Calculations on the (001) surface of α-cristobalite GeO2 (space group P41212) (10.8 Å film) with DFT (r2SCAN) yield an E_surf of 1.69 J m-2.
With hybrid DFT (HSE06), we obtain for a (100) slab of orthorhombic SrAg4Ge2 (space group Cmmm, #65) (thickness t = 8.8 Å) (remark: doubtful: it includes the strain energy of another functional's geometry) an E_surf of 0.91 J m-2.
Calculations on the (100) surface of InGa4AsSb4 (space group Imm2) (4.3 Å film) with hybrid DFT (HSE06) yield an E_surf of 0.42 J m-2.
With hybrid DFT (HSE06), we obtain for the (001) surface of Ru5Rh (space group C2/m) (8.5 Å film) (remark: doubtful: it includes the strain energy of another functional's geometry) an E_surf of 2.62 J m-2.
With DFT (LDA), we obtain for a (100) slab of tetragonal CdZn2SSe2 (space group I-4m2, #119) (thickness t = 4.0 Å) (remark: doubtful: it includes the strain energy of another functional's geometry) an E_surf of 0.52 J m-2.
With hybrid DFT (HSE06), we obtain for a (100) slab of monoclinic Pt2Pd3Zn2 (space group C2/m, #12) (thickness t = 4.4 Å) (remark: doubtful: it includes the strain energy of another functional's geometry) an E_surf of 1.65 J m-2.
With hybrid DFT (HSE06), we obtain for a (100) slab of tetragonal FeCo2Pt (space group I-4m2, #119) (thickness t = 5.4 Å) (remark: doubtful: it includes the strain energy of another functional's geometry) an E_surf of 1.69 J m-2.
With hybrid DFT (HSE06), we obtain for the (001) surface of Pd6Au5Al (space group Immm) (6.2 Å film) (remark: doubtful: it includes the strain energy of another functional's geometry) an E_surf of 1.10 J m-2.
With HISS, we obtain for the (100) surface of MgLa2Y (space group I-4m2) (12.3 Å film) (remark: doubtful: it includes the strain energy of another functional's geometry) an E_surf of 0.76 J m-2.
With MACE-MPA-0 (machine-learned potential), we obtain for a (100) slab of tetragonal Ta6CrRu (space group I4/mmm, #139) (thickness t = 11.2 Å) an E_surf of 2.42 J m-2.
Calculations on a (11-20) slab of hexagonal Rh2Sn3 (space group P6_3/mmc, #194) (thickness t = 8.3 Å) with r²SCAN+D3(BJ)-ATM yield an E_surf of 1.34 J m-2.
With DFT-PBEsol, we obtain for a (110) slab of tetragonal TiNb4Mo5 (space group P4/mmm, #123) (thickness t = 9.0 Å) an E_surf of 2.70 J m-2.
With HISS, we obtain for a (11-20) slab of rhombohedral YSc2Pd4Zn (space group R-3m, #166) (thickness t = 11.4 Å) (remark: doubtful: it includes the strain energy of another functional's geometry) an E_surf of 1.22 J m-2.
Calculations on a (010) slab of monoclinic AgZnInSe3 (space group Cm, #8) (thickness t = 6.2 Å) with SevenNet-0 (machine-learned potential) yield an E_surf of 0.25 J m-2.
Calculations on a (100) slab of monoclinic ordered InP0.6As0.4 (space group C2, #5) (thickness t = 9.4 Å) with optB88-vdW (remark: doubtful: it includes the strain energy of another functional's geometry) yield an E_surf of 0.82 J m-2.
Calculations on a (110) slab of cubic BaMg3 (space group Fm-3m, #225) (thickness t = 11.0 Å) with DFT (r2SCAN) yield an E_surf of 0.48 J m-2.